Compound  Space group  Case  Theory  Remark  Surface energy [J/m2]
NiCuZnAl  F-43m  (110) surface, 6.1 Å film  vdW-DF3-opt1  doubtful: it includes the strain energy of another functional's geometry  1.60